First-principles data

r²SCAN run on hexagonal La2O3 in P-3m1, Y_La-H_i associate finished: (+/-) CTL above the VBM = 2.62 eV
r²SCAN run on Mn1 Mo1 V6 (100) surface in P4/mmm, V3Mo termination above V3Mn finished: work function Φ = 4.71 eV
r2SCAN+rVV10 run on Cs1 O3 Pb1 Y1 in P21/m finished: calculated direct gap Eg^dir = 2.97 eV, calculated SOC-corrected band gap = 2.89 eV
r2SCAN+rVV10 run on Br1 H2 Lu1 in R-3m finished: exfoliation energy = 16.0 meV/Å², E_exfoliation = 23 meV/atom, monolayer ionization potential = 4.92 eV, 1L electron affinity = 3.03 eV